Simulation summary

1. tetragonal ScPd₄InGa₂ (space group P4/mmm, tetragonal): hybrid DFT (HSE06) atomic volume 16.1 Å3/atom
2. tetragonal Cd₄SnS₅ (space group I4/mmm, tetragonal): rev-vdW-DF2 atomic volume 21.8 Å3/atom
3. rhombohedral LiBiTe₂ (space group R3̄m, rhombohedral): DFT (r2SCAN) atomic volume 29.8 Å3/atom
4. ScTi2InC (space group P4/mmm): rev-vdW-DF2 atomic volume 16.1 Å3/atom